Cd6 S3 Se2 Te1 in P1, triclinic
functional: GAM
hole mass (harmonic mean over directions): 0.267 m_e

Mg4 S3 Se2 Zn1 in Cm, monoclinic
functional: DFT-r2SCAN
remark: doubtful
hole mass (harmonic mean over directions): 0.662 m_e

Al2 As1 In2 P2 Sb1 in P1, triclinic
functional: DFT-PBEsol
hole mass (harmonic mean over directions): 0.155 m_e
shear modulus (Hill average): 32.95 GPa
Young's modulus (Hill average): 84.56 GPa
highest zone-centre vibration of the computed cell: 421.8 cm⁻¹
energy of mixing from In4P2AsSb and Al4P2AsSb in the I-4 structure: -0.702 meV/atom
Poisson's ratio (Hill average): 0.283

Ba1 Ca1 O8 W2 in I-4, tetragonal
functional: DFT-PBEsol
remark: doubtful
hole mass (harmonic mean over directions): 2.349 m_e

LuBiO2I2 in P4mm
functional: optB88-vdW
hole mass (harmonic mean over directions): 0.682 m_e
shear modulus (Hill average): 21.38 GPa
Young's modulus (Hill average): 53.30 GPa
elastic constant C11: 113.5 GPa
elastic constant C12: 34.83 GPa

CdZn3S2Te2 in Pm
functional: AM05+U
hole mass (harmonic mean over directions): 0.262 m_e

Al1 In1 Mg1 S2 Se2 in C2, monoclinic
functional: r2SCAN+D4
hole mass (harmonic mean over directions): 1.113 m_e
highest zone-centre vibration of the computed cell: 445.6 cm⁻¹
energy of mixing from MgInAlSe4 and MgInAlS4 in the I-4 structure: 2.403 meV/atom

NaHg2GaS4 in I-42m
functional: DFT-r2SCAN
hole mass (harmonic mean over directions): 0.401 m_e

As2 Ca1 Ge1 O8 in C2/m, monoclinic
functional: r2SCAN+D3(BJ)
hole mass (harmonic mean over directions): 1.943 m_e

Mg3BAsO3 in P63/mmc
functional: DFT-PBEsol
hole mass (harmonic mean over directions): 0.191 m_e

Hf1 In1 Li1 Pt1 in F-43m, cubic
functional: DFT-PBEsol
hole mass (harmonic mean over directions): 0.594 m_e
shear modulus (Hill average): 73.10 GPa
Young's modulus (Hill average): 186.8 GPa
elastic constant C11: 196.2 GPa
elastic constant C12: 112.3 GPa

K2 P1 Rb1 in Fm-3m, cubic
functional: DFT-r2SCAN
remark: doubtful
hole mass (harmonic mean over directions): 1.164 m_e

As1 Au3 K1 Na2 Sb1 in R3m, rhombohedral
functional: DFT-r2SCAN
hole mass (harmonic mean over directions): 0.161 m_e
highest zone-centre vibration of the computed cell: 221.8 cm⁻¹
energy of mixing from KNa2Au3As2 and KNa2Au3Sb2 in the R-3m structure: 3.693 meV/atom

Al1 Ga4 In1 N6 in P3m1, trigonal
functional: DFT-PBEsol
hole mass (harmonic mean over directions): 0.595 m_e
shear modulus (Hill average): 93.87 GPa
Young's modulus (Hill average): 239.5 GPa
elastic constant C11: 311.8 GPa
elastic constant C12: 119.0 GPa

Ge1 Pd2 Si1 Ti2 in R3m, rhombohedral
functional: DFT (LDA)
hole mass (harmonic mean over directions): 0.888 m_e

Pb1 S1 Se1 Sn1 in Cm, monoclinic
functional: AK13
hole mass (harmonic mean over directions): 0.205 m_e

CsBi2F7 in Cmmm
functional: SOGGA
hole mass (harmonic mean over directions): 0.790 m_e
shear modulus (Hill average): 17.86 GPa
Young's modulus (Hill average): 47.91 GPa
Poisson's ratio (Hill average): 0.342
longitudinal speed of sound in a polycrystal: 3.562 km/s

La1 O6 Sr2 Ta1 in C2/m, monoclinic
functional: WC
hole mass (harmonic mean over directions): 3.166 m_e

B3 K1 S5 in P1, triclinic
functional: DFT (LDA)
remark: doubtful
hole mass (harmonic mean over directions): 4.551 m_e

half-Heusler TaPtGa
functional: DFT (LDA)
hole mass (harmonic mean over directions): 0.233 m_e
shear modulus (Hill average): 78.42 GPa
Young's modulus (Hill average): 208.6 GPa
elastic constant C11: 275.1 GPa
elastic constant C12: 169.6 GPa

Pb1 S4 Zn3 in I-42m, tetragonal
functional: DFT (LDA)
hole mass (harmonic mean over directions): 0.956 m_e

Cl1 F2 Rb1 in R-3m, rhombohedral
functional: DFT-r2SCAN
remark: doubtful
hole mass (harmonic mean over directions): 3.910 m_e

GaAl2InAs2PSb in Pm
functional: DFT-r2SCAN
hole mass (harmonic mean over directions): 0.187 m_e
highest zone-centre vibration of the computed cell: 408.0 cm⁻¹
energy of mixing from GaAl3As2PSb and GaIn3As2PSb in the Pm structure: 0.455 meV/atom

Al4 In1 P5 in Imm2, orthorhombic
functional: DFT-PBEsol
hole mass (harmonic mean over directions): 0.456 m_e
shear modulus (Hill average): 42.65 GPa
Young's modulus (Hill average): 109.2 GPa
Poisson's ratio (Hill average): 0.280
Vickers hardness (empirical estimate): 6.439 GPa